DFT results

[RPBE//r2SCAN+rVV10] (0001) surface of titanium carrying 0.8 Br per nm² on the terrace, etch step *TiBr + *Br → TiBr2(g) (the Ti is an adatom, and takes Br from the terrace), 1.19 nm² cell (remark: not checked against measurements; its electronic state is in doubt; other bonds change too; r2SCAN+rVV10's magnetism here may be an artefact): surface reaction energy before product desorption = 0.02 eV